- SrRh2Ge2 in I4/mmm: r2SCAN meta-GGA unscreened plasma frequency 4.1 eV, RMS Fermi speed 0.68 ×10⁶ m/s, logarithmic average phonon frequency ω_log 15 meV, α²F(ω)/ω-weighted RMS phonon energy 18 meV, λ⟨ω²⟩ 71 meV², phonon energy at 50% of the integrated e-ph coupling strength λ 15 meV
- BaYAgSe3 in Cmcm, hole carriers: r2SCAN+SOC thermopower S with 1e+18 carriers/cm³ at 600 K 561 μV K⁻¹, thermopower S with 1e+19 carriers/cm³ at 600 K 366 μV K⁻¹, thermopower S with 1e+20 carriers/cm³ at 600 K 194 μV K⁻¹, thermopower S with 1e+21 carriers/cm³ at 600 K 72 μV K⁻¹